Calculated properties

crystal, space group, case, theory, result
Ca2RhLiN, "P4/mmm, no. 123", in the Ca2RhAgN lattice, DFT-LDA, average DOS within approximately ±0.2 eV of the Fermi level 0.503 states/eV per atom
LiAgIn2, "Fm-3m, no. 225", -, r²SCAN+SOC, average DOS within approximately ±0.2 eV of the Fermi level 0.277 states/eV per atom; Fermi-surface average of v_F 12.91 10⁵ m/s
Y3C, "R-3c, no. 167", -, OFR2, average DOS within approximately ±0.2 eV of the Fermi level 1.438 states/eV per atom
fluorite-type platinum dialuminide, -, +2.4% [111] uniaxial strain, r²SCAN, average DOS within approximately ±0.2 eV of the Fermi level 0.379 states/eV per atom; Fermi-surface average of v_F 10.24 10⁵ m/s; strain-induced change in total energy 4.233 meV/atom; tension-positive uniaxial stress 3.073 GPa
TaSi, Pnma, -, GGA-PBEsol, average DOS within approximately ±0.2 eV of the Fermi level 0.526 states/eV per atom
TaPtGe, "P21/m, no. 11", -, HSE, average DOS within approximately ±0.2 eV of the Fermi level 0.284 states/eV per atom
PtNi5, P-6m2, -, r²SCAN, average DOS within approximately ±0.2 eV of the Fermi level 1.363 states/eV per atom; spin polarisation near the Fermi level -77.55 %; highest spin moment of any atom 0.864 μ_B
HfTaNi2Ge4, "P4mm, no. 99", -, DFT-LDA, average DOS within approximately ±0.2 eV of the Fermi level 0.766 states/eV per atom